First-principles data

cubic pyrochlore calcium pyroniobate(211) surface; r2SCAN meta-GGA; IP: 5.80 eV
tetragonal Cu2ZnGeTe4 (I-42m), temperature: 300; r2SCAN meta-GGA; 4-phonon to total scattering rate ratio for heat-carrying modes (phonon BTE, r2SCAN, 300 K): 16.6 %; r2SCAN BTE mean free path Λ_50 at 50% thermal conductivity accumulation at 300 K: 156.5 nm
hexagonal CaLuHg6 (P-6m2); r2SCAN meta-GGA; ρ: 12.57 g/cm³; energy relative to competing phases: 5 meV atom⁻¹; cohesion energy: 1.52 eV atom⁻¹; N(E_F): 0.48 per eV per atom
monoclinic As2Te3 (arsenic telluride) (P21/c); r2SCAN+rVV10; elastic shear modulus: 13 GPa; E: 31 GPa